When solid Os(tfac)2(CO)2 (molecular crystal, space group P-1, 2 formula units per primitive cell, hypothetical packing copied from the Ru analogue, an ordered model of a disordered crystal) is calculated with rev-vdW-DF2, the ⟨Os–C⟩ is 1.873 Å, the ⟨Os–O⟩ is 2.079 Å, the shortest intermolecular fluorine–hydrogen contact distance is 2.25 Å, the shortest intermolecular oxygen–hydrogen contact distance is 2.38 Å, the shortest F···F contact between neighboring molecules is 2.75 Å and the shortest intermolecular osmium–carbon contact distance is 4.32 Å.